DFT results

PbMg2Cl6 (space group P-31m) was studied in r²SCAN, where its net magnetization equals 0.00 μB per atom.

Mg2NCl (space group R-3m, #166) was studied in r²SCAN, where its net magnetization equals 0.00 μB per atom.

CaAs2O6 (space group P-31m, #162) was studied in r²SCAN, where its net magnetization equals 0.00 μB per atom.

Within r²SCAN, Sc2TeS2 (space group Immm, #71) is found to have a net magnetization of 0.00 μB per atom.

Within r2SCAN+rVV10, Al2SiTe (space group P-4m2, #115) is found to have a net magnetization of 0.00 μB per atom.

Within HSEsol, HfV2O6 (space group Pbcn, #60) (remark: the magnetic order is undecided) is found to have a net magnetization of 0.22 μB per atom.

Within r2SCAN+U, Fe7Si4O16 (space group P21/c, #14) is found to have a net magnetization of 0.00 μB per atom.

K2Ca4Si8O21 (space group P-1, #2) was studied in r²SCAN, where its net magnetization equals 0.00 μB per atom.

Within r²SCAN, ErCoB (space group Pnma) (remark: 4f moments left out) is found to have a net magnetization of 0.00 μB per atom.

YHf3N4 (space group Cmmm, #65) was studied in r²SCAN, where its net magnetization equals 0.00 μB per atom.

Ba3Br4Cl2 (space group P1, #1) was studied in r²SCAN, where its net magnetization equals 0.00 μB per atom.

Within HSE06, Cs4AsH (space group C2/c) is found to have a net magnetization of 0.00 μB per atom.

Within r2SCAN+rVV10, La3SiSb (space group Pnma, #62) (remark: the magnetic order is undecided) is found to have a net magnetization of 0.20 μB per atom.

AgHg2GaTe4 (space group I-42m, #121) was studied in r2SCAN+rVV10, where its net magnetization equals 0.00 μB per atom.

Fe4Co (space group I4/mmm, #139) was studied in r²SCAN, where its net magnetization equals 2.48 μB per atom.

Sr2ZnTeO6 (space group P21/c, #14) was studied in r²SCAN, where its net magnetization equals 0.00 μB per atom.

CdIn4Sb4S (space group Imm2, #44) was studied in r²SCAN, where its net magnetization equals 0.00 μB per atom.

Within r²SCAN, Ti2AlC MAX phase (space group P63/mmc, #194) is found to have a net magnetization of 0.00 μB per atom.

Ho3CuGeS7 (space group P63, #173) was studied in r²SCAN (remark: 4f moments left out), where its net magnetization equals 0.00 μB per atom.

Within r²SCAN, Na2LiAlF6 (space group P21/c, #14) is found to have a net magnetization of 0.00 μB per atom.

Within r²SCAN, La2NiGa (space group P21/m) is found to have a net magnetization of 0.00 μB per atom.

bcc W was studied in r²SCAN, where its net magnetization equals 0.00 μB per atom.

Cs3SbS3 (space group P213, #198) was studied in r2SCAN+rVV10, where its net magnetization equals 0.00 μB per atom.

Within HSE06, orthorhombic LaYO3 (space group Pnma) is found to have a net magnetization of 0.00 μB per atom.